DFT results

When a neutral Li interstitial defect (Liᵢ) in GeSi₅Sn₆ in P1 (24 atoms per supercell, pure elements as reference) is calculated with r²SCAN, the formation enthalpy is -0.2 eV.
We ran rev-vdW-DF2 on the (110) surface of PdTi₂Zn in P4/mmm (film thickness 6.8 Å) (remark: doubtful: it includes the strain energy of another functional's geometry) and found that its surface energy per unit area is 1.9 J/m².
When the (101) surface of CoPtSi₄ in P4/mmm (film thickness 9.6 Å) is calculated with GGA-PBE, the surface energy per unit area is 1.1 J/m².
We ran GGA-PBEsol on MgW in Cmmm (remark: doubtful) and found that its average vF is 4.366 10⁵ m/s.